DFT results

When Mg3HgTe2Se2 in #35 is calculated with mBEEF, the electron effective mass m* is 0.18 m₀.